HSE06 run on Sr4CaO5 (space group No. 12) finished: V/N = 16 Å³/atom